Computed values

compound	symmetry	case	functional	result
Ga2AlBP3Sb	P3m1, no. 156	(0001) in-plane biaxial strain of +1.5%	DFT-PBEsol	electronic density of states near the Fermi level (within about 0.2 eV) 0.131 states/eV per atom; strain-induced change in total energy 3.968 meV atom⁻¹; avg. in-plane stress (+ = tension) 2.189 GPa
SrInAlSe4	P4/nbm	-	MACE-MPA-0 (machine-learned potential)	elastic tensor component C44 13.18 GPa; isotropic Poisson ratio (VRH) 0.264; vL (polycrystal) 3.353 km/s; shear sound speed (polycrystalline) 1.899 km/s; θD^el 202.9 K
CdZn5	Cmmm, no. 65	-	DFT-PBEsol	V/N 15 Å3/atom
Mn2NiPdAl4	Pmmm, no. 47	-	SOGGA	electronic density of states near the Fermi level (within about 0.4 eV) 0.524 states/eV per atom; spin polarization around the Fermi energy -31.16 %; highest spin magnetic moment among all atomic sites 2.119 μB